First-principles data

Within hybrid DFT (HSE06), chlorine replacing oxygen adjacent to fluorine replacing oxygen in monoclinic ZrO2 in P2_1/c (charge +1, spin 1/2, on the O site with 3 Zr at a mean 2.09 Å and the O site with 3 Zr at a mean 2.09 Å, about C1 symmetry, nucleus: Cl with 3 Zr at 2.45 to 2.64 Å, 1 F at 2.61 Å and 3 O at 2.69 to 2.79 Å, part of the defect, 2.45 Å from the atom with the most spin) (remark: the isotropic part lacks core polarization; in a test radical the isotropic part was over 25% off the all-electron value) is found to have a ³⁵Cl isotropic hyperfine coupling constant of -2.82 MHz and a ³⁵Cl dipolar hyperfine constant T (A∥ = a_iso + 2T) of 1.00 MHz.
Within r²SCAN on HSE06 geometries, chlorine replacing carbon adjacent to nitrogen replacing carbon in 4H-SiC (4H polytype, charge +1, spin 1/2, on the hexagonal site of C and the hexagonal site of C, about C1 symmetry, nucleus: Cl with 3 Si at 2.21 to 2.43 Å, part of the defect, 2.43 Å from the atom with the most spin) (remark: the isotropic part lacks core polarization; in a test radical the isotropic part was over 25% off the all-electron value) is found to have a ³⁵Cl isotropic hyperfine coupling constant of 47.0 MHz and a ³⁵Cl dipolar hyperfine constant T (A∥ = a_iso + 2T) of 1.84 MHz.